- zinc monoxide in P42/mnm, under biaxial strain of +1% in the (001) plane: vdW-DF-cx electron effective mass m* 0.17 m_0 [lab value: unstrained ZnO (wurtzite, P63mc): electron mass 0.24 m_e]
- LaTiNO2 in Pmma, external pressure of 10 GPa: GGA-PBE (remark: doubtful: the result may have an error that comes from the set-up or the analysis) electron effective mass m* 0.53 m_0
- Ge2Y2O5 in P-3m1: DFT-LDA electron effective mass m* 0.40 m_0
- GeSi4C5 in I-4: DFT-LDA (remark: doubtful) electron effective mass m* 0.28 m_0